CuSiTe₂ (C2/m) / r2SCAN+rVV10 / volume per atom: 26.4 Å³ per atom
NbMnYO₆ (Cm) / r2SCAN meta-GGA / volume per atom: 12.5 Å³ per atom